Simulation summary

Crystal & Space group & Case & Method & Result \\
\hline
WCo2 & Fd-3m & spins ferromagnetic & WC & density of states within about 0.2 eV of the Fermi level 1.638 states/eV per atom; largest spin moment on one atom 0.004 μB \\
Hg2Ga3AlIn2 & Immm & - & WC & density of states within about 0.2 eV of the Fermi level 0.338 states/eV per atom \\
La3Cu2Zn4 & #12 & +2.4% shear strain between [100] and [010] & AM05 & density of states within about 0.2 eV of the Fermi level 0.844 states/eV per atom \\
TiRhCu2 & I4/mmm & -1.5% uniaxial strain along [100] & GGA-PBEsol & density of states within about 0.2 eV of the Fermi level 0.403 states/eV per atom; mean Fermi velocity 3.908 10⁵ m/s; energy relative to the unstrained cell 1.154 meV/atom; uniaxial stress, positive in tension -1.800 GPa \\
SnGa2GeP4 & #42 & - & LAK & density of states within about 0.2 eV of the Fermi level 0.239 states/eV per atom \\
Hf2Zr2O & #123 & - & GGA-PBEsol & density of states within about 0.2 eV of the Fermi level 0.723 states/eV per atom; shear modulus (Hill average) 75.11 GPa; Young's modulus (Hill average) 191.7 GPa; elastic constant C11 224.6 GPa; elastic constant C12 97.46 GPa; elastic constant C13 105.5 GPa \\
MgGaB4 & P6/mmm & - & r²SCAN & density of states within about 0.2 eV of the Fermi level 0.138 states/eV per atom \\
Ti4PtCu3 & #25 & - & MGGAC & density of states within about 0.2 eV of the Fermi level 0.563 states/eV per atom \\
Ru2PtNiAl4 & #99 & - & HSE & density of states within about 0.2 eV of the Fermi level 0.237 states/eV per atom; shear modulus (Hill average) 103.7 GPa; Young's modulus (Hill average) 265.7 GPa; elastic constant C11 307.3 GPa; elastic constant C12 173.4 GPa; elastic constant C13 118.4 GPa \\
InSc2Ni & #123 & - & r²SCAN & density of states within about 0.2 eV of the Fermi level 0.531 states/eV per atom; mean Fermi velocity 4.960 10⁵ m/s \\
Ti2FeCo & #123 & on the lattice of Ti2FeIr & WC & density of states within about 0.2 eV of the Fermi level 0.719 states/eV per atom; mean Fermi velocity 2.996 10⁵ m/s; spin polarisation near the Fermi level 47.93 %; largest spin moment on one atom 0.936 μB \\
MoFeIr2 & #123 & +1.2% uniaxial strain along [001] & GGA-PBEsol & density of states within about 0.2 eV of the Fermi level 0.742 states/eV per atom; mean Fermi velocity 4.046 10⁵ m/s; energy relative to the unstrained cell 2.520 meV/atom; uniaxial stress, positive in tension 5.069 GPa \\